Computed values

* the reaction OH* → H* + O* on Ir(211) precovered with 9.1 O per nm², 1.09 nm² cell: RPBE//rev-vdW-DF2 (remark: the layer rearranges into a higher form than its reference, and a lower one may exist; the layer has a lower arrangement that the search missed; the search may have missed a lower arrangement of the layer) forward barrier Ea,fwd, referenced to the adsorbed reactant 1.39 eV
* the reaction MoO2I2* → MoO2I* + I* on Mo(321) precovered with 12.6 NH per nm², 1.11 nm² cell: rev-vdW-DF2 (remark: this method missed its lab check on clean surfaces' barriers; it may split as it lands) forward barrier Ea,fwd, referenced to the adsorbed reactant 0.44 eV